{"formula": "gaseous As(NMe2)3⁺", "case": "doublet, cation of: tris(dimethylamino)arsine", "xc": "ωB97X-D3(BJ)", "centre-to-ligand As–N distance [angstrom]": 1.799, "angle subtended at As by two N atoms [degrees]": 104}
{"formula": "amorphous Al2O3 with 7.2×10¹⁴ OH/cm²", "case": "reaction O-H* + SiH3Cl → O-SiH3* + HCl, lateral cell area 1.11 nm², under 10 Pa of gas", "xc": "transition-state theory on r2SCAN+rVV10", "remark": "this method missed its lab check on sticking probabilities; a higher saddle may lie on the way; includes a surface proton's move; one patch of a glass that a learned potential made; other bonds change too; the saddle may be that of another motion; the slab has a lower form", "log10(net TOF / s⁻¹) at 150 °C, without competing reactions": 3.3, "log10(net TOF / s⁻¹) at 250 °C, without competing reactions": 2.6, "log10(net TOF / s⁻¹) at 350 °C, without competing reactions": 2.2, "log10(net TOF / s⁻¹) at 450 °C, without competing reactions": 1.9}
{"formula": "the aqueous cleavage of the In-O bond of In(OH)F(H2O)-OIn(OH)2(H2O) (a cluster model of In2O3) by HF with H3O⁺", "case": "3 further explicit waters, etchant at 1 mol/L, its parts already together, an alternative to the lowest path found, a path on which the metal first binds the new group", "xc": "ωB97M-V/C-PCM//B3LYP-D4", "remark": "this method missed its lab check; the metal has fewer neighbors than in many solids, so may react far more easily than its film; the metal may hold too few waters; ωB97M-V's barriers on metals are below measured ones; forms with a further bridge, which can be much lower, were left out", "Δ‡G at 25 °C (greatest increase from the reactants or any preceding local minimum) [kJ mol⁻¹]": 43.8}
{"formula": "free-standing (010) slab of polar orthorhombic (Pca21) Hf0.5Zr0.5O2 with 6 cation layers", "case": "spontaneous polarization along c, Hf/Zr/Hf/Zr plane sequence, top and bottom surfaces each with 4 H2O added per 27 Å²", "xc": "LDA on r2SCAN+rVV10 geometries", "remark": "the same calculation in r2SCAN+rVV10 missed its lab check", "γ_surf (mean of both faces, relative to the crystal and free H2O at 0 K) [J m⁻²]": -1.8, "binding energy per adsorbed H2O relative to the pristine film (negative for favorable binding) [eV]": -1.575}
{"formula": "Heusler Ni2HfSn", "case": "structure optimized with r2SCAN", "xc": "r2SCAN + spin-orbit coupling", "ρ₀λ figure of merit in the constant-mean-free-path approximation [×10⁻¹⁶ Ω m²]": 13.6}
{"formula": "gas-phase reaction Zr(N(CH3)2)3Cp → Zr(N(CH3)2)3 + Cp", "xc": "rev-vdW-DF2//PBE0-D3(BJ)", "remark": "not checked against measurements", "298 K enthalpy of reaction [kJ mol⁻¹]": 382.6}
{"formula": "amorphous Ga-Zn oxide (Ga:Zn = 1:5)", "case": "Ga atom (neighbours O at 1.81, 1.83 and 1.91 Å; H at 1.59 Å; nearest metal Zn at 2.87 Å; 1.59 Å from the defect) at an O vacancy holding one H (charge +1; as H on metal; the missing O was bonded to 2 Ga and 1 Zn; nearest metals Ga at 1.7 Å, Zn at 1.8 Å, Ga at 3.0 Å, Zn at 3.5 Å and Zn at 3.5 Å)", "xc": "r²SCAN", "remark": "such values missed their lab check; a learned potential made the glass; includes a lasting rearrangement of the glass", "⁷¹Ga quadrupole coupling constant (C_Q) [MHz]": 19.1, "η (EFG)": 0.29}
{"formula": "diamond cubic Si", "sg": "Fd-3m", "case": "As on Si's site next to interstitial O, charge +1, Cs symmetry, atom: the defect's O, with 2 Si as neighbours", "xc": "r²SCAN", "largest eigenvalue of the on-site force-constant matrix (all other atoms held fixed) [eV/Å²]": 62.3, "on-site force constant along the intermediate principal axis (all other atoms fixed) [eV/Å²]": 2.50, "on-site IFC (softest axis, other atoms fixed) [eV/Å²]": 1.11}
{"formula": "gas-phase ligand exchange WH2Cp2 + AlCl3 → WHCp2Cl + AlHCl2", "xc": "transition-state theory with Eckart tunneling on PBE0-D3(BJ)//ωB97X-D3(BJ)", "remark": "not checked against measurements; the pair may be trapped as a complex", "log10 of the bimolecular rate constant in cm³/(molecule·s) at 100 °C (high-pressure limit)": -20.4, "log10 of the bimolecular rate constant in cm³/(molecule·s) at 200 °C (high-pressure limit)": -19.0, "log10 of the bimolecular rate constant in cm³/(molecule·s) at 300 °C (high-pressure limit)": -18.3, "log10 of the bimolecular rate constant in cm³/(molecule·s) at 400 °C (high-pressure limit)": -17.9}
{"formula": "loss of one Br atom from adsorbed MoO2Br2 to the Mo(111) surface, leaving MoO2Br* and Br*", "xc": "rev-vdW-DF2", "remark": "this method missed its lab check; the barrier may be too low, as DFT didn't follow the whole path; it probably has a faster way to split", "barrier height from the adsorbed reactant to the transition state [eV]": 0.07, "transition-state energy relative to the gas-phase reactant [eV]": -6.39}
{"formula": "LuGe2", "sg": "Cmcm", "case": "r2SCAN structure, axes c < a < b", "xc": "PBEsol", "G/A (ballistic) across (111) [×10¹⁵ S/m²]": 0.634}
{"formula": "H impurity replacing O at the 180° DW on (010) in the polar o-phase (Pca2_1) of HfO2", "case": "no sign change of the tetragonal X2⁻ mode, polar layers in register, net charge +1, defect at fractional position (0.25, 0.75, 0.25) of the nonpolar parent, O site with CN = 3, wall area 53 Å² per defect, wall migration by the shift-inside path (O stays in its cation tetrahedron)", "xc": "r2SCAN+rVV10", "remark": "not checked against measurements", "domain-wall motion barrier without the defect, for the same wall area [eV]": 0.264}
{"formula": "gaseous phosphoryl chloride (POCl3)", "case": "O atom (bonded to P), isolated molecular species", "xc": "r2SCAN+rVV10", "length of the O–P bond [angstrom]": 1.45}
{"formula": "monoclinic hafnium oxide", "sg": "#14", "case": "manganese-for-hafnium substitution, spin state with total moment 3 μB for defect charge 0 and 4 μB for defect charge -1", "xc": "r²SCAN", "remark": "such values missed their lab check", "energy released on relaxing charge state 0 from the equilibrium geometry of charge state -1 to its own [eV]": 1.11, "electron–phonon coupling strength (Huang–Rhys factor) in charge state 0, from the geometry of charge state -1": 26, "1D effective phonon energy ħΩ, charge 0, 0/-1 CCD [meV]": 37, "energy released on relaxing charge state -1 from the equilibrium geometry of charge state 0 to its own [eV]": 1.23, "electron–phonon coupling strength (Huang–Rhys factor) in charge state -1, from the geometry of charge state 0": 30, "1D effective phonon energy ħΩ, charge -1, 0/-1 CCD [meV]": 36}
{"formula": "the gas-phase dissociative electron attachment e⁻ + W(iPr)F5 → WF5⁻ + iPr", "xc": "r2SCAN-D4//ωB97X-D3(BJ)", "remark": "not checked against measurements", "0 K thermochemical limit for the reaction [eV]": -0.15}
{"formula": "loss of one Cl atom from adsorbed AlCl2 to the Rh(111) surface, leaving AlCl* and Cl*", "xc": "optB88-vdW//rev-vdW-DF2", "remark": "this method puts whole depositions too far uphill", "ΔE of reaction with adsorbates at infinite separation [eV]": -0.14}
{"formula": "NH2/NH-terminated a-Si3N4 (4.3 NH2 nm⁻², 4.3 NH nm⁻²)", "case": "etch step (*N)2(*NH)SiF + HF(g) → (*N)2SiF2 + *NH2 (HF breaking the Si-N back bond (to *NH), with a neighbouring group of the surface as the proton's relay), Si center, neighbors before reaction F (1.61 Å), N (1.70 Å), N (1.78 Å) and N (1.82 Å), scission of the 1.70 Å bond, 1.16 nm² cell", "xc": "r2SCAN+rVV10", "remark": "not checked against measurements; one patch of a glass that a learned potential made; one site of one small amorphous model; the surface is metastable, as it has a lower form", "ΔE_ads prior to reaction (< 0 when bound) [eV]": -0.73}
{"formula": "organosilicate glass (SiCOH) with one methyl group to three Si (modelled as Si30C10O55H30)", "case": "reaction Si-O + HCl → Si-Cl + H-O of one molecule with one Si-O bond, at one 1.62 Å bond picked as typical, with the attacked Si bonded to 4 O, and the leaving O to 2 Si at an angle of 132° to the bond", "xc": "transition-state theory on r2SCAN+rVV10", "remark": "not checked against measurements; the glass is a bond-switching model; may be several orders of magnitude too high; the highest of 2 saddles; no tunnelling or back reaction", "log10 of the first-order rate constant in s⁻¹ at 25 °C for a molecule adjacent to the bond": -19.1, "log10 of the reaction rate per bond in s⁻¹ at 25 °C, in equilibrium with the gas at 1 bar": -20.8}
{"formula": "gas-phase reaction Ti(CH2Ph)Cl3 → TiCl3 + CH2Ph", "xc": "PBE0-D3(BJ)", "Ti-C bond distance to the departing ligand in the reactant complex [angstrom]": 2.044, "cumulative Wiberg-Mayer bond order of the leaving ligand to the remaining fragment": 0.86, "relaxed bond stiffness (inverse compliance) of the bond being cleaved [N/m]": 195, "q_Bader(leaving ligand) in the reactant [e]": -0.29, "electronic bond dissociation energy without fragment relaxation [kJ mol⁻¹]": 235}
{"formula": "amorphous In-Ga-Zn oxide (In:Ga:Zn = 1:1:2)", "case": "Ga atom (neighbours O at 1.85, 1.85, 1.88 and 1.89 Å; nearest metal Ga at 2.74 Å; 5.07 Å from the defect) at an O vacancy (charge +1; the missing O was bonded to 1 In, 1 Ga and 2 Zn; nearest metals In at 1.8 Å, Zn at 2.4 Å, Zn at 2.4 Å, Ga at 2.7 Å and Zn at 3.4 Å)", "xc": "HSE06 on r2SCAN geometries", "remark": "a learned potential made the glass; this form is never the stable one in HSE06", "s-like net spin within the atom's PAW radius [electrons]": 0.003, "p spin population ρp inside the atom's PAW sphere [electrons]": 0.004, "d-orbital spin population in the atom's PAW sphere [electrons]": 0.001}
{"formula": "EI fragmentation Mo(C2H4)(CO)2 + e⁻ → [C2H4]⁺ + Mo(CO)2 + 2e⁻ (gas phase)", "xc": "CCSD(T)//ωB97X-D3(BJ)", "remark": "not checked against measurements; some of this molecule's thresholds have a large triples correction; a ground state's spin is unsure", "0 K thermochemical limit for the reaction [eV]": 12.45}
{"formula": "a-InGaZnO (In:Ga:Zn = 1:3:2)", "case": "In atom (neighbours O at 2.05, 2.10 and 2.20 Å; H at 1.79 and 1.99 Å; nearest metal Zn at 3.08 Å; 1.58 Å from the defect) at an O vacancy holding two H (charge 0; as two H on metals; the missing O was bonded to 2 In, 1 Ga and 1 Zn; nearest metals In at 1.6 Å, Ga at 1.8 Å, Zn at 2.7 Å, In at 3.3 Å and Ga at 3.8 Å)", "xc": "HSE06 on r2SCAN geometries", "remark": "such values missed their lab check, which had only other elements; a learned potential made the glass; the structure isn't a minimum in HSE06; includes a lasting rearrangement of the glass", "¹¹⁵In nuclear quadrupole coupling constant (C_Q) [MHz]": -189, "η (EFG)": 0.54}
{"formula": "rhombohedral indium gallium zinc oxide", "sg": "#160", "case": "O vacancy, ordered model, O site with 1 Ga and 3 Zn neighbors, q = +2, without phonon-carrier scattering, isotropic average", "xc": "HSE06 (partly with r2SCAN force constants) + T-matrix and Boltzmann transport", "remark": "the same calculation in r2SCAN missed its lab check on dopants that give free carriers; the defect's scattering is probably a little low; the real, disordered material conducts heat much less well; a lower structure may have been missed; this charge state may not be the stable one", "lattice heat conductivity for 1 × 10¹⁷ defects per cubic centimetre at 300 K [W/(m·K)]": 25.4, "phononic thermal conductivity at 300 K with 1 × 10¹⁸ defects per cubic centimeter [W/(m·K)]": 25.2, "phononic thermal conductivity at 300 K with 1 × 10¹⁹ defects per cubic centimetre [W/(m·K)]": 24.0, "lattice thermal conductivity at 300 K for a defect concentration of 1 × 10²⁰ cm⁻³ [W/(m·K)]": 18.5, "300 K lattice thermal conductivity at a defect density of 1E21 cm-3 [W/(m·K)]": 9.88}
{"formula": "bare Ge(100), with buckled dimers (p(2×2))", "case": "BCl3 adsorbed, 1.28 nm² cell", "xc": "transition-state theory on optB88-vdW//r2SCAN+rVV10", "remark": "not checked against measurements; the adsorbed molecule has a nearly broken bond", "molecular desorption activation energy from the local Arrhenius slope at 250 °C [eV]": 0.79, "decadic logarithm of the molecular desorption rate constant in s⁻¹ at 150 °C": 6.4, "decadic logarithm of the molecular desorption rate constant in s⁻¹ at 250 °C": 8.2, "decadic logarithm of the molecular desorption rate constant in s⁻¹ at 350 °C": 9.4, "decadic logarithm of the molecular desorption rate constant in s⁻¹ at 450 °C": 10.3}